Computed values

DFT-r2SCAN predicts that Na$_3$Sm$_2$BiS$_6$ in #12 has a mean Bader basin volume (Na) of 9.5 Å³, a mean Bader basin volume (Sm) of 17.7 Å³, a mean Bader basin volume (Bi) of 21.6 Å³ and a mean Bader basin volume (S) of 33.3 Å³.
r2SCAN+rVV10 gives TlUH2Cl8 in P-1 a mean Bader basin volume (Tl) of 33.3 Å³, a mean Bader basin volume (U) of 17.2 Å³, a mean Bader basin volume (H) of 4.1 Å³ and a mean Bader basin volume (Cl) of 32.4 Å³.
r2SCAN+rVV10 gives CuC$_5$NH$_3$I$_4$ in #2 a mean Bader basin volume (Cu) of 14.5 Å³, a mean Bader basin volume (C) of 10.6 Å³, a mean Bader basin volume (N) of 14.0 Å³, a mean Bader basin volume (H) of 6.1 Å³ and a mean Bader basin volume (I) of 43.4 Å³.
r2SCAN+rVV10 predicts that C10H8MnO6 in C2/c has a mean Bader basin volume (Mn) of 10.2 Å³, a mean Bader basin volume (H) of 6.7 Å³, a mean Bader basin volume (C) of 8.9 Å³ and a mean Bader basin volume (O) of 14.6 Å³.
DFT-r2SCAN predicts that BaSrGa in #12 has a mean Bader basin volume (Ba) of 39.0 Å³, a mean Bader basin volume (Sr) of 31.1 Å³ and a mean Bader basin volume (Ga) of 51.2 Å³.
DFT-r2SCAN gives AuRhSnS$_3$ in #63 a mean Bader basin volume (Au) of 26.8 Å³, a mean Bader basin volume (Rh) of 14.2 Å³, a mean Bader basin volume (Sn) of 18.5 Å³ and a mean Bader basin volume (S) of 21.0 Å³.
r2SCAN+rVV10 predicts that K3GdBr6 in C2 has a mean Bader basin volume (K) of 21.9 Å³, a mean Bader basin volume (Gd) of 17.1 Å³ and a mean Bader basin volume (Br) of 44.5 Å³.
DFT-r2SCAN gives CaPdTe in #186 a mean Bader basin volume (Ca) of 14.3 Å³, a mean Bader basin volume (Pd) of 24.7 Å³ and a mean Bader basin volume (Te) of 33.3 Å³.
DFT-r2SCAN predicts that K$_2$HfF$_6$ (potassium fluorohafnate) in #225 has a mean Bader basin volume (K) of 20.4 Å³, a mean Bader basin volume (Hf) of 9.5 Å³ and a mean Bader basin volume (F) of 17.1 Å³.
DFT-r2SCAN gives LaAg2Au2 in I4/mmm a mean Bader basin volume (La) of 22.2 Å³, a mean Bader basin volume (Ag) of 19.5 Å³ and a mean Bader basin volume (Au) of 24.8 Å³.
r2SCAN+rVV10 predicts that NaSbH$_2$Cl$_8$ in #12 has a mean Bader basin volume (Na) of 9.3 Å³, a mean Bader basin volume (Sb) of 12.2 Å³, a mean Bader basin volume (H) of 3.9 Å³ and a mean Bader basin volume (Cl) of 32.0 Å³.
DFT-r2SCAN predicts that Ni$_6$GaAs in #123 has a mean Bader basin volume (Ni) of 10.7 Å³, a mean Bader basin volume (Ga) of 11.0 Å³ and a mean Bader basin volume (As) of 13.7 Å³.
DFT-r2SCAN gives Hf2V3Ga in R-3m a mean Bader basin volume (Hf) of 17.0 Å³, a mean Bader basin volume (V) of 15.7 Å³ and a mean Bader basin volume (Ga) of 19.7 Å³.
DFT-r2SCAN predicts that Mg$_2$IrAl in #194 has a mean Bader basin volume (Mg) of 6.4 Å³, a mean Bader basin volume (Ir) of 46.9 Å³ and a mean Bader basin volume (Al) of 10.0 Å³.
DFT-r2SCAN predicts that PdAu$_2$F$_8$ in #14 has a mean Bader basin volume (Pd) of 14.6 Å³, a mean Bader basin volume (Au) of 17.2 Å³ and a mean Bader basin volume (F) of 13.6 Å³.
DFT-r2SCAN predicts that Sc$_3$Pd$_2$Zn$_7$ in #166 has a mean Bader basin volume (Sc) of 12.5 Å³, a mean Bader basin volume (Pd) of 19.6 Å³ and a mean Bader basin volume (Zn) of 16.9 Å³.